First-principles data

crystal	space group	theory	computed energy band gap [eV]
BaPbHf2O6	Cm	LDA	3.6